DFT results

| Compound | Space group | Theory | Mean Mo-site bond distance (CN = 8) [Å] |
|---|---|---|---|
| MoRe4Ta2 | C2/m, no. 12 | r2SCAN | 2.727 |
| MoW6 | C2/m, no. 12 | r2SCAN | 2.744 |
| MoPtSe2Te2 | Cm, no. 8 | r²SCAN+rVV10 | 2.745 |